r2SCAN+rVV10 run on calcium magnesium tin sulfide (CaMgSnS4) (Pnma, orthorhombic), (010) surface plane finished: surface formation energy = 0.7 J m-2
HSEsol run on Cd15AlGe15BiAs32 (P1, triclinic) finished: volume per atom = 25 Å³ per atom
DFT (r2SCAN) run on ReAu5Bi3Sb9 (P-3) finished: volume per atom = 26 Å³ per atom
r2SCAN+rVV10 run on Hf8Hg3B4Bi5 (P-6m2, hexagonal) finished: volume per atom = 21 Å³ per atom